Calculated properties

| Crystal | Space group | Case | Method | Remark | Result | expt. |
|---|---|---|---|---|---|---|
| Ag4TeSe2S3 | C2/m | - | BEEF-vdW | - | electronic density of states near the Fermi level (within about 0.4 eV) 0.496 states/eV per atom | - |
| MgPb2SnSe4 | C2/m | - | HSE12 | - | calculated minimum direct band gap 1.119 eV | - |
| TiCu3Al2 | P63/mmc | (10-10) surface, 10.6 Å film | r2SCAN meta-GGA | - | γ_surf 1.98 J/m^2 | - |
| Mn3Cu4Ge2(10-10) | P-62m | 12.0 Å film | HSE06 hybrid DFT | doubtful: it includes the strain energy of another functional's geometry | γ_surf 1.00 J/m^2 | - |
| Y2NiZn | Fm-3m | (110) surface, 9.7 Å film | DFT-LDA | doubtful: it includes the strain energy of another functional's geometry | γ_surf 1.36 J/m^2 | - |
| CuAl2Se4 | I-42m | - | OFR2 | - | calculated bandgap 0.00 eV | - |
| BaSr2Ag6 | P6/mmm | (10-10) surface, 14.2 Å film | DFT (PBEsol) | doubtful | electronic density of states near the Fermi level (within about 0.2 eV) 0.337 states/eV per atom | - |
| BaTiNiAs2(100) | I-4m2 | 12.0 Å film | r2SCAN meta-GGA | doubtful | work function φ 3.79 eV | - |
| anticotunnite dilithium oxide | - | - | vdW-DF-cx | - | calculated largest gap near EF 5.936 eV; calculated E_LUMO − E_HOMO 5.936 eV | Li2O (Fm-3m): band gap = 8.0 eV (single crystal) |
| Ca2Mn3O8 | C2/m | - | DFT (PBEsol) | not the ground state | formation energy -2.27 eV per atom | - |
| trirutile Ta2VO6 | - | Nb at the Ta position, 1 in 8 | r2SCAN0 | not the ground state | calculated largest gap near EF 2.469 eV; calculated E_LUMO − E_HOMO 2.469 eV; total magnetic moment per cell 12 μ_B; maximum site-projected spin moment 2.386 μ_B | - |
| ZrCuGaGe | P4/nmm | neutral H at an interstitial site, 32-atom cell | HSE06 hybrid DFT | - | electronic density of states near the Fermi level (within about 0.4 eV) 0.365 states/eV per atom | - |
| CsIn3 | F222 | neutral Cs-site vacancy (16-fold site), 24-atom cell, In-rich | DFT-LDA | doubtful: it includes the strain energy of another functional's geometry | formation energy 0.77 eV | - |
| Fr2Ag4Cu2TeS3 | Cm | - | LAK | doubtful: it includes the strain energy of another functional's geometry | formation energy -0.59 eV per atom | - |
| CoNiCu | P4mm | - | DFT (PBEsol) | - | unit-cell edge length a 2.448 Å; c-axis lattice parameter 10.72 Å; ρ 9.362 g/cm3; avg. NN distance rNN 2.441 Å; minimum nearest-neighbour distance 2.428 Å | - |
| Rb3FeO3 | C2/m | Ni substituting for Fe, 1 in 4 | r2SCAN+rVV10 | doubtful: it includes the strain energy of another functional's geometry | ΔE_sub 1.94 eV | - |
| Sc8Sn3Bi | I4mm | - | MACE-MPA-0 (machine-learned potential) | - | GH 34.34 GPa; E_VRH 85.44 GPa; maximum phonon frequency at Γ (simulation cell) 206.1 1/cm; mixing enthalpy with respect to P4/nmm Sc2Sn and P4/nmm Sc2Bi -1.618 meV per atom; Poisson's ratio (Hill) 0.244; vL (polycrystal) 4.377 km/s | - |
| ScZr4Se8 | R-3m | neutral Zr antisite on the Se site (4-fold site), 26-atom cell, from the pure elements | optB86b-vdW | doubtful: it includes the strain energy of another functional's geometry | formation energy 3.57 eV | - |
| Hf5MnFe4 | P4/mmm | - | r2SCAN meta-GGA | - | net magnetic moment μ 0.05 Bohr magnetons per atom | - |
| YPd2ZnGa2 | P-3m1 | - | DFT (PBEsol) | without LO-TO splitting | highest optical phonon frequency at Γ 216 1/cm | - |
| YSc2Hf3N6 | C2/m | - | r2SCAN-L | - | electronic density of states near the Fermi level (within about 0.4 eV) 0.217 states/eV per atom | - |
| V4In2CN | P-3m1 | O at the C position, 1 in 4 | HSE06 hybrid DFT | - | ΔE_sub -1.94 eV | - |
| NbRu2Ni | P4/mmm | vanadium at the Nb position, 1 in 8 | DFT (PBEsol) | - | electronic density of states near the Fermi level (within about 0.4 eV) 0.831 states/eV per atom | - |
| TaPd7 | C2/m | - | vdW-DF3-opt1 | - | electronic density of states near the Fermi level (within about 0.4 eV) 0.626 states/eV per atom | - |
| Hf4Se7Te | P3m1 | Sb at the Se position (site 6 of 7), 1 in 21 | N12 | doubtful: it includes the strain energy of another functional's geometry | ΔE_sub 2.46 eV | - |
| Y6GaAs2 | - | (10-10) film, about 14 Å thick (on the ordered crystal's own axes) | HSE06 hybrid DFT | - | electronic density of states near the Fermi level (within about 0.2 eV) 0.690 states/eV per atom | - |
| Y8SbB18 | R3m | middle pair | DFT (PBEsol) | - | electronic density of states near the Fermi level (within about 0.4 eV) 0.294 states/eV per atom | - |
| monoclinic zinc tungsten oxide | - | Bi at the W position, 1 in 8 | HSE06 hybrid DFT | doubtful: it includes the strain energy of another functional's geometry | ΔE_sub 8.90 eV | - |
| MnPt2Al4 | R-3m | neutral Al self-interstitial, 28-atom cell, from the pure elements | DFT (PBEsol) | - | formation energy 1.07 eV | - |
| CaAg2Zn2 | I4/mmm | - | PET-MAD-S 1.6 (machine-learned potential) | - | lowest q = 0 optical phonon frequency ν_opt (minus sign if imaginary) 43.84 1/cm | - |
| vanadyl molybdate (VMoO5) | Cm | Se at the O position (next to 1 Mo), 1 in 20 | DFT (PBEsol) | - | electronic density of states near the Fermi level (within about 0.4 eV) 0.336 states/eV per atom | - |
| Zr2Pt2GeSi | R3m | - | MACE-MPA-0 (machine-learned potential) | - | GH 59.57 GPa; E_VRH 160.3 GPa; single-crystal elastic constant C11 258.1 GPa; single-crystal elastic constant C12 135.2 GPa; single-crystal elastic constant C13 126.8 GPa; single-crystal elastic constant C33 267.3 GPa | - |